{"compound": "free-standing (001) slab of monoclinic (P21/c) HfO₂ with 6 cation layers", "system": "2x1 cell, bare film, Mg-doped at 1 Hf sites with 1 O vacancy, cell area 53 Å², dopants in the 2nd cation layer", "method": "LDA on r²SCAN+rVV10 geometries", "remark": "not checked against measurements", "ΔE_sol for host + rock-salt MgO → Mg-doped host + monoclinic HfO₂ [eV per Mg]": 1.078, "doping-induced shift of the dopant-side vacuum level relative to the far-side vacuum level [eV]": 0.47}
{"compound": "suspended 6-cation-layer-thick TiO₂ membrane cut parallel to the (101) plane of anatase (I41/amd)", "system": "2x1 cell, bare film, Mg-doped at 1 Ti sites with 1 O vacancy, cell area 39 Å², dopants in the 2nd cation layer", "method": "r²SCAN+rVV10", "remark": "not checked against measurements", "solution energy (taking up rock-salt MgO and giving off rutile TiO2) [eV per Mg]": 1.505, "doping-induced shift of the dopant-side vacuum level relative to the far-side vacuum level [eV]": -0.37}
{"compound": "free-standing (001) slab of polar orthorhombic (Pca21) ZrO₂ with 6 cation layers", "system": "polar direction c, 1×2 lateral cell, positive face capped with 2 OH⁻ and negative face with 2 H⁺, 1 Mg atoms on the Zr sublattice and 1 vacant O site per 53 Å² cell, dopants confined to the outermost cation layer of the positive-polarity face", "method": "r²SCAN on r²SCAN+rVV10 geometries", "remark": "not checked against measurements; the doped film is only metastable; includes a lasting rearrangement of the host", "ΔE_sol for host + rock-salt MgO → Mg-doped host + monoclinic ZrO₂ [eV per Mg]": 0.319}
{"compound": "a free-standing (-111) film of 6 cation layers cut from monoclinic (P21/c) Hf0.5Zr0.5O2", "system": "Hf and Zr in alternate planes, bare, doped with 1 Mg for Hf and 1 O vacancy per 44 Å² cell, dopants in the second cation layer", "method": "r²SCAN on r²SCAN+rVV10 geometries", "remark": "not checked against measurements; includes a move of the O vacancy to the surface", "ΔE_sol for host + rock-salt MgO → Mg-doped host + monoclinic HfO₂ [eV per Mg]": 1.338, "doping-induced shift of the dopant-side vacuum level relative to the far-side vacuum level [eV]": -0.70}